Simulation summary

1. monoclinic hafnium dioxide (P21/c), O interstitial, N↑ − N↓ equivalent to 1 μB at q = +1 and 0 μB at q = 0: DD-r2SCAN (remark: such values missed their lab check) Franck–Condon relaxation energy in charge state 0 after a vertical transition from charge state +1 1.86 eV